{"formula": "Nb2C", "sg": "P-3m1", "case": "P substituting for C, under -1% of biaxial strain in the (0001) plane, 1 in 9", "xc": "PET-MAD-S 1.6 (machine-learned potential)", "ΔE_sub [eV]": 1.2}